Calculated properties

r2SCAN+rVV10 with HSE06 band edges run on NbSe₂Cl₂ (P1̄), F substituting for Cl, Wyckoff position 2i (0.16, 0.99, 0.78) (remark: further charges may be stable) finished: E(1+/0) - E_VBM = 0.16 eV, E_CBM - E(1+/0) = 1.72 eV
r2SCAN with HSE06 band edges run on α-PbO2-type MgF₂, native F interstitial finished: E(1+/0) - E_VBM = 1.27 eV, E_CBM - E(1+/0) = 8.39 eV, E(0/1−) - E_VBM = 3.13 eV, E_CBM - E(0/1−) = 6.53 eV
r2SCAN+rVV10 with HSE06 band edges run on C₁₆H₁₄N₄O₆ (P2₁/c), F substituting for O, 4e Wyckoff site, (x, y, z) = (0.17, 0.14, 0.02) finished: E(1+/1−) - E_VBM = 1.50 eV, E_CBM - E(1+/1−) = 1.12 eV
HSE run on TaMgLaSrO₆ (Pc), Co substituting for Mg finished: E(3+/2+) - E_VBM = 0.18 eV, E_CBM - E(3+/2+) = 5.62 eV, E(2+/1+) - E_VBM = 0.89 eV, E_CBM - E(2+/1+) = 4.92 eV, E(1+/0) - E_VBM = 1.59 eV, E_CBM - E(1+/0) = 4.21 eV
r2SCAN+rVV10 with HSE06 band edges run on SrPTe₃ (P2₁/c), N substituting for P finished: E(1−/2−) - E_VBM = 1.44 eV, E_CBM - E(1−/2−) = 0.41 eV
r2SCAN with HSE06 band edges run on FeSbS (P21/c), N on S's site (remark: further charges may be stable) finished: E(2+/0) - E_VBM = 0.65 eV, E_CBM - E(2+/0) = 0.66 eV, E(0/1−) - E_VBM = 0.89 eV, E_CBM - E(0/1−) = 0.42 eV
HSE run on NaCl-type CdS, Cl substituting for S finished: E(1+/0) - E_VBM = 1.24 eV, E_CBM - E(1+/0) = 0.00 eV [measured: CdS (P63mc): defect level below the conduction band 0.03 eV (single crystal, for Cl, donor), defect level below the conduction band 0.03 eV (for Cl, donor, S site)]
r2SCAN+rVV10 with HSE06 band edges run on 2H-WS₂, W on the S site finished: E(1+/0) - E_VBM = 0.81 eV, E_CBM - E(1+/0) = 0.85 eV
r2SCAN with HSE06 band edges run on GaCdPS (R3m), C substituting for P finished: E(0/1−) - E_VBM = 0.06 eV, E_CBM - E(0/1−) = 2.07 eV
HSE run on Cd₃O₂S (Cc), Gd substituting for Cd, site 4a: 0.06 0.23 0.51 (remark: further charges may be stable; 4f levels left out) finished: E(1+/0) - E_VBM = 1.13 eV, E_CBM - E(1+/0) = 0.01 eV
r²SCAN run on β-Si₃N₄, defect pair of Mg substituting for Si and Ti substituting for Si finished: E(0/1−) - E_VBM = 0.25 eV, E(1−/2−) - E_VBM = 0.83 eV
HSE run on indium gallium zinc oxide (InGaZnO₄) (P2/m), defect pair of Al substituting for Zn and Sn substituting for Ga, ordered alloy phase (remark: at or just beyond a band edge in HSE06) finished: E(2+/0) - E_VBM = 3.22 eV, E_CBM - E(2+/0) = -0.23 eV